DFT results

With r2SCAN+rVV10, we obtain for a 2-atom W cluster on bare α-MoO3(010) (remark: this method missed its lab check; reactions weren't searched for, so a lower one may exist) an energy difference E(surface bonds broken) − E(lowest intact form) of -1.02 eV.
Calculations on a cluster of 6 niobium atoms on hydroxylated monoclinic HfO2(-111) with terminal and bridging OH densities of 2.3 and 2.3 per nm² with r2SCAN+rVV10 (remark: this method missed its lab check; reactions weren't searched for, so a lower one may exist) yield an energy difference E(surface bonds broken) − E(lowest intact form) of -1.77 eV.
Calculations on 4-atom Ti cluster supported on α-cristobalite SiO2(101) with a single-silanol density of 4.9 nm⁻² with r2SCAN+rVV10 (remark: this method missed its lab check; reactions weren't searched for, so a lower one may exist) yield an energy difference E(surface bonds broken) − E(lowest intact form) of -8.55 eV.
With r2SCAN+rVV10, we obtain for a 3-atom tungsten nucleus on the clean monoclinic ZrO2(-111) surface (remark: this method missed its lab check; reactions weren't searched for, so a lower one may exist) an energy difference E(surface bonds broken) − E(lowest intact form) of -0.32 eV.